Computed values

Task: estimate the PET-MAD-S 1.6 (machine-learned potential) result for V2TaNa9Te12 (P3m1).
Answer: enthalpy of formation -0.78 eV per atom

Q: What does PET-MAD-S 1.6 (machine-learned potential) give for Y2Pt6Al (C2/m)?
A: The enthalpy of formation is -1.13 eV per atom.